Computed values

formula; space group; case; theory; remark; formation energy [eV]
AgCu₇; P2/m; neutral Cu vacancy (V_{Cu}) (site 1 of 5), 32-atom cell, Cu-rich growth conditions; PBEsol; -; 1.32
ordered Mg₀.₂₅Cd₀.₁₂₅Zn₀.₆₂₅O; R3m; neutral Cd self-interstitial (Cdᵢ), 48-atom supercell, referenced to the pure elements; AM05; doubtful: it includes the strain energy of another functional's geometry; 3.30
CaThI6; R-3; neutral Ca-on-Th antisite, 32-atom cell, from the pure elements; PET-OMat-S (machine-learned potential); -; 2.95
SrLa₂P₂N₆; P-1; neutral P vacancy (V_{P}), 33-atom supercell, referenced to the pure elements; PBEsol; -; 4.89
Sc₃Ru₂Ir; P4/mmm; neutral antisite Ru on the Sc sublattice (Ru_{Sc}) (next to 4 Ir and 4 Ru), 24-atom supercell, referenced to the pure elements; TM; doubtful: it includes the strain energy of another functional's geometry; 2.15
HCrO₂; Cc; neutral H self-interstitial (Hᵢ), 32-atom supercell, referenced to the pure elements; vdW-DF-C09; doubtful: it includes the strain energy of another functional's geometry; 1.77
Sc3In2Al3N8; P3m1; neutral In vacancy (site 1 of 2), 48-atom cell, from the pure elements; PBEsol; -; 6.15
CsNaTlBi; R3m; neutral Na self-interstitial (Naᵢ), 32-atom supercell, referenced to the pure elements; PET-OMat-S (machine-learned potential); -; 0.13